At the r²SCAN on HSE06 geometries level, the Os(Ti) defect in rutile titania (charge +1, spin 3/2, about D2h symmetry, nucleus: Ti with 6 O at 1.89 to 2.01 Å, 3.02 Å from the atom with the most spin, mean of 2 alike) (remark: hardly checked against measurements for such a metal; in a test radical the isotropic part was over 25% off the all-electron value) shows a ⁴⁷Ti isotropic hyperfine coupling constant of -3.89 MHz and an axial component of the ⁴⁷Ti hyperfine tensor, (A∥ − a_iso)/2 of -0.36 MHz.

According to transition-state theory on HSE06-D3(BJ)//r²SCAN+rVV10, the reaction O-WCl3(OH)* + H2O → O-WCl2(OH)2* + HCl (co-reactant's ligand exchange; following O-H* + WCl5 → O-WCl4* + HCl and then O-WCl4* + H2O → O-WCl3(OH)* + HCl; the grafted W is bonded to one O and one OH of the surface) on SiO2(101) surface (α-cristobalite) bearing 4.9 OH/nm² as single silanols (cell cross-section 1.63 nm² parallel to the surface) (remark: r2SCAN+rVV10 missed its lab check on barriers; a higher saddle may lie on the way; a lower path may exist; the products lie above the transition state) has a decadic logarithm of the rate per available site in 1/s, from the gas phase over the barrier, at 1 Torr and 300 °C of 3.0, a decadic logarithm of the rate per available site in 1/s, from the gas phase over the barrier, at 1 Torr and 400 °C of 2.8, a log10 k (s⁻¹) for barrier crossing from the adsorbed state, 100 °C of -1.5, a log10 k (s⁻¹) for barrier crossing from the adsorbed state, 200 °C of 1.4, a log10 k (s⁻¹) for barrier crossing from the adsorbed state, 300 °C of 3.3 and a log10 k (s⁻¹) for barrier crossing from the adsorbed state, 400 °C of 4.6.

According to RPBE, Pt diffusion along the coincidence interface of Cu(111) with bcc Ta(110) (matched at 14:10 surface cells, rotated by 10.2°, Ta strained by 3.1% and -2.7%) (remark: the same calculation in r2SCAN missed its lab check; an idealized interface; may depend on the cell's width) has a migration energy of the Pt–vacancy pair on Cu sites along [-101] of 1.00 eV and a migration energy of the Pt–vacancy pair on Cu sites along [1-21] of 1.00 eV.

At the r²SCAN on HSE06 geometries level, Sc(Zr)–N(O) in baddeleyite (zirconium oxide) (charge +1, spin 1/2, on the O site with 3 Zr at a mean 2.09 Å, about C1 symmetry, nucleus: Zr with 7 O at 2.08 to 2.28 Å, 3.14 Å from the atom with the most spin) (remark: the isotropic part lacks core polarization; in a test radical the isotropic part was over 25% off the all-electron value) shows a ⁹¹Zr anisotropic hyperfine coupling constant b (A∥ = a + 2b) of -1.77 MHz.

At the HSE06 level, the Ta(Ga) defect in zinc-blende gallium(III) phosphide (most stable configuration of each charge state) (remark: the spin is unsure; not checked against measurements) shows a lowest eigenvalue of the elastic dipole tensor in charge state -1, with the Fermi level at the VBM (positive for lattice expansion) of 2.4 eV, a middle eigenvalue of the elastic dipole tensor, charge state -1, EF at the valence band maximum (positive for lattice expansion) of 2.4 eV and a largest principal value of the elastic dipole tensor in charge state -1 with the Fermi level at the VBM (positive for lattice expansion) of 4.8 eV.

According to LDA, Ho-doped monoclinic Hf0.5Zr0.5O2 (P21/c) with Ho on 6.25% of cation sites and charge-compensating vacancies on 1.56% of O sites (zero stress, one Hf15Zr15Ho2O63 special quasirandom structure (SQS)) (remark: not checked against measurements) has an energy relative to the polar orthorhombic Pca2_1 phase of -33.0 meV per formula unit.

At the PBEsol on HSE06 geometries level, F on O's site next to Ge on Y's site in cubic Y2O3 [Ia-3] (charge -1, spin 1/2, on the Y site with 6 O at a mean 2.28 Å, about C1 symmetry) shows a net unpaired spin on all fluorine atoms combined of 0.01 electrons, a net unpaired spin on all germanium atoms combined of 0.49 electrons, a net unpaired spin on all oxygen atoms combined of 0.30 electrons and a net unpaired spin on all yttrium atoms combined of 0.20 electrons.

At the LAK ΔSCF on r²SCAN geometries level, an O atom (neighbours In at 2.08 Å (which has 5 O), Zn at 2.17 Å (4 O), In at 2.17 Å (5 O), In at 2.23 Å (6 O); 2.51 Å from the defect) at an O vacancy (charge 0; the missing O was bonded to 1 In, 1 Ga and 2 Zn; nearest metals Ga at 1.5 Å, Zn at 1.7 Å, Zn at 2.1 Å, In at 2.4 Å and Zn at 3.4 Å) in amorphous oxide with a metal composition of In:Ga:Zn = 4:2:3 (remark: not checked against measurements; a learned potential made the glass) shows a ΔBE(O 1s) relative to the O mean in the defect-free film of 0.01 eV.

At the r²SCAN with HSE06 band edges level, the Ru(Mg) defect in ordered Mg0.25Zn0.75Se [P-43m] (ordered alloy) shows a highest stable charge state of 2 e and a lowest stable net charge of -1 e.

According to PBE0-D3(BJ)/SMD//B3LYP-D4, the aqueous cleavage of the Zr-O bond of Zr(OSiH3)2(OH)-OSiH3 (a cluster model of a silicate of Zr) by H2O2 (keeping its O-O bond) (3 further explicit waters, etchant at 1 mol/L, a path on which the metal first binds the new group) (remark: this method missed its lab check; includes the metal's uptake of water; the metal may hold too few waters; forms with a further bridge, which can be much lower, were left out) has a G_rel of the reactant complex (RC) at 25 °C, with the infinitely separated reactants set to zero of -14.5 kJ/mol, a Gibbs free energy change at 25 °C from the separated reactants to transition state 1 (Zr-O bond-forming step) of 9.0 kJ/mol, a G_rel of the 1st intermediate (intact bond, new metal-bound group other than H2O, T = 25 °C, referenced to separated reactants) of -9.5 kJ/mol, a G_rel of the 2nd TS (2 H transfers, T = 25 °C, zero at isolated reactants) of 7.6 kJ/mol, a Gibbs free energy change at 25 °C from the separated reactants to the second intermediate, with the bond intact and a new non-water ligand on the metal center of -8.5 kJ/mol and a ΔG(TS3, 2 H transfers) vs. separated reactants at 25 °C of -2.1 kJ/mol.

At the LDA level, zincblende BeO with 16.7% Zn cation substitution (zero stress, one Be40Zn8O48 special quasirandom structure (SQS)) (remark: not checked against measurements) shows a lattice parameter a of 3.884 Å.

At the DD-PBE0 on HSE06 geometries level, the N(O) defect in zirconium orthosilicate [I4_1/amd] (charge +3, spin 1, about C1 symmetry, nucleus: O with 1 Si at 1.63 Å and 2 Zr at 2.12 to 2.27 Å, 2.91 Å from the atom with the most spin) (remark: this charge is never the stable one; a lower, rearranged state exists) shows an a_iso(¹⁷O) of -1.71 MHz, an anisotropic ¹⁷O hyperfine coupling constant b (A∥ = a + 2b) of -1.04 MHz, an eQV_zz/h at the ¹⁷O nucleus of -2.79 MHz and a net spin within the atom's Voronoi cell of 0.009 electrons.

According to DLPNO-CCSD(T)/CBS//B3LYP-D4 plus ωB97M-V/SMD solvation with no outer waters, the reaction [WO2(OH)2(H2O)2] + C2H4O2 ⇌ [WO2(C2H3O2)(OH)(H2O)2] + H2O in aqueous solution (ligand, in any protonation state: acetate) (remark: not checked against measurements, and ωB97M-V/SMD's mean absolute error on binding constants is 9.3 log units) has a logarithm of the equilibrium constant (log_10 K) at 25 °C of -0.7.

According to TASK, oxygen vacancy (V_O) in the vicinity of the SiO2/GaN(1-100) interface (1.5 Å from interface 1 in a-SiO2, coordinated by 2 Si) (remark: one site in one model; a metastable level in HSE06; a nearby site is lower; a lower state of another sort isn't counted; the same calculation in HSE06 missed its lab check) has an ε(+1/0) − E_VBM, GaN of 0.32 eV.

According to r²SCAN+rVV10, the reaction Si-O + NH3 → Si-NH2 + H-O of one molecule with one Si-O bond in borosilicate glass with an atomic ratio B:Si = 4:15 (modeled as Si30B8O72) (one 1.61 Å bond taken as typical, in a 144° Si–O–Si linkage with 4 O on the attacked Si and 2 Si on the leaving-group O, once the product has formed) (remark: the glass is a bond-switching model) has a leaving-group distance d(Si–O_lg) at the attacked Si of 2.53 Å, a distance between the attacked Si and the N of the molecule of 1.68 Å, a r(N_mol···H_transferred) of 3.07 Å and a distance between the leaving-group oxygen and the transferring hydrogen of 0.97 Å.

At the harmonic transition-state theory on rev-vdW-DF2 level, the reaction Al(CH3CH(CH2)CH3)3Cl* + Cu* → Al(CH3CH(CH2)CH3)2Cl* + Cu(CH3CH(CH2)CH3)* on Al/Cu-terminated θ-CuAl2(101) (remark: this method missed its lab check on barriers; a bond is so stretched that an adsorbate may be little more than its pieces; only an estimate, as no saddle converged) shows a log10 of the backward rate constant in site⁻¹ s⁻¹ at 300 °C and unit coverages of 2.7.

At the HSE06 on r²SCAN geometries level, an O atom (neighbours In at 2.03 Å (which has 5 O), In at 2.11 Å (5 O), In at 2.19 Å (4 O); 2.59 Å from the defect) at an O vacancy (charge +2; the missing O was bonded to 3 In; nearest metals In at 2.3 Å, In at 2.5 Å, In at 2.8 Å, In at 3.0 Å and In at 3.1 Å) in amorphous oxide with a metal composition of In:Ga:Zn = 4:1:1 (remark: such values missed their lab check; a learned potential made the glass) shows a ¹⁷O NMR quadrupolar coupling parameter C_Q of 5.13 MHz and an EFG asymmetry parameter η of 0.46.

At the r²SCAN+rVV10 level, polar orthorhombic (Pca21) Hf0.5Zr0.5O2 with Be on 3.12% of the cation sites and compensating vacancies on 1.56% of the O sites ((111) film at +2% biaxial strain, one quasi-random Zr16Hf15BeO63 cell, uniform polarization reversal with oxygen crossing the cation planes, through Pbcm) (remark: this method missed its lab check; real films switch at far lower fields) shows an intrinsic coercive field from max. dE/dP along the path, forward switching of 15.3 MV/cm and an intrinsic coercive field from the maximum slope of the switching path, backward of 14.5 MV/cm.

At the r²SCAN level, Cd(Ga)–As(N) in wurtzite gallium(III) nitride [P6_3mc] (most stable configuration of each charge state) (remark: the pair may not be bound; its two charges lie on unlike sites or axes; not checked against measurements) shows a trap level Et − Ev (−1/0) of 1.17 eV, a pressure coefficient of the (0/-1) transition level relative to the valence band maximum of 8 meV/GPa and a pressure coefficient of the depth of the (0/-1) charge transition level below the conduction band edge of 27 meV/GPa.

According to HSE06, Ge on La's site next to interstitial O in hexagonal La2O3 [P-3m1] (charge +2, spin 1/2, about C1 symmetry, nucleus: La with 7 O at 2.31 to 2.72 Å, 3.64 Å from the atom with the most spin) (remark: the isotropic part lacks core polarization) has a smallest-magnitude principal value of the ¹³⁹La hyperfine tensor of 4.08 MHz, a middle eigenvalue of the ¹³⁹La hyperfine interaction tensor (ordered by absolute value) of 4.12 MHz and a lanthanum-139 principal hyperfine constant Azz (largest in magnitude) of 29.3 MHz.

At the r²SCAN on HSE06 geometries level, Mg(In)–Al(In) in bixbyite indium sesquioxide (charge 0, spin 1/2, on the In site with 6 O at a mean 2.18 Å and the In site with 6 O at a mean 2.19 Å, about C1 symmetry, nucleus: In with 6 O at 2.10 to 2.26 Å, 3.93 Å from the atom with the most spin) (remark: a lower, rearranged state exists; the isotropic part lacks core polarization) shows a ¹¹⁵In isotropic hyperfine constant of -39.9 MHz and an axial hyperfine parameter b for indium-115 (with A∥ = a + 2b) of 0.26 MHz.

At the PBEsol on r²SCAN geometries level, an Na atom dissolved interstitially in amorphous WSi2 (relaxed from the largest voids, site-averaged) (remark: not checked against measurements; a learned potential made the glass) shows a solution energy relative to bulk Na of 0.95 eV.

According to HSE06, the F_O defect in a-In-Zn-O (In/Zn = 1/5) (remark: a learned potential made the glass; not checked against measurements; the sites that gave a value needn't be typical) has a width (standard deviation) of the distribution over sites of V_O filling energies (from half a molecule of F2, charge going from 0 to +1, EF = E_CBM) of 0.34 eV.

According to HSE06, Sn on Si's site next to interstitial Ni in diamond cubic Si [Fd-3m] (charge +1, spin 1/2, about Cs symmetry, nucleus: Si with 4 Si at 2.34 to 2.36 Å, 4.57 Å from the atom with the most spin, mean of 2 alike) (remark: sensitive to the k-mesh; the isotropic part lacks core polarization) has a ²⁹Si Fermi contact term of -7.60 MHz and an anisotropic part b of the silicon-29 hyperfine interaction (where A∥ = a + 2b) of -3.00 MHz.